compound  space group  case  functional  ionisation energy [eV]
AgMnSnS4  Imma  (011) surface, ending in Sn over Ag, from the bulk band edges  r²SCAN  4.65